Within r2SCAN meta-GGA, Ruddlesden–Popper K$_{3}$Cd$_{2}$F$_{7}$ is found to have an electron density of states mass of 0.54 m_e, an effective density of conduction states at 300 K of 1e+19 per cm³, a distance to the next conduction band of 1.34 eV, a hole mass of 2.1 m_e, a hole density of states mass of 10 m_e and an effective density of valence states at 300 K of 8.1e+20 per cm³.
Ag4 Br1 Cl1 F2 (Pmmn, no. 59) was studied in r2SCAN meta-GGA, where its electron density of states mass equals 0.42 m_e, its effective density of conduction states at 300 K equals 6.9e+18 per cm³, its distance to the next conduction band equals 1.53 eV, its hole mass equals 1.4 m_e, its hole density of states mass equals 6.1 m_e and its effective density of valence states at 300 K equals 3.8e+20 per cm³.
Cl4 Li2 Ni1 (Cmmm, no. 65) was studied in r2SCAN+U, where its electron density of states mass equals 8.1 m_e, its effective density of conduction states at 300 K equals 5.7e+20 per cm³, its distance to the next conduction band of its spin equals 0.05 eV, its hole mass equals 1.9 m_e, its hole density of states mass equals 6.8 m_e and its effective density of valence states at 300 K equals 4.4e+20 per cm³.
Li3Mg2TaO6 (C2/m) was studied in r2SCAN meta-GGA, where its electron density of states mass equals 2.0 m_e, its effective density of conduction states at 300 K equals 6.9e+19 per cm³, its distance to the next conduction band equals 0.28 eV, its hole mass equals 2.0 m_e, its hole density of states mass equals 6.0 m_e and its effective density of valence states at 300 K equals 3.7e+20 per cm³.